First-principles data

With r²SCAN+rVV10, we obtain for a Gd substitutional on Mo (GdMo) in 2H-MoSe<sub>2</sub> in P6<sub>3</sub>/mmc (remark: the spin is unsure) a unpaired electrons outside 4f shells (charge -2) of 1 and a unpaired electrons outside 4f shells (charge -3) of 0.0.